Formula  Symmetry  Case  Theory  E_ads(C) from the RPA [eV]
PdSn  Pnma  (001) surface, sites: 1  RPA, on RPBE's structures  4.04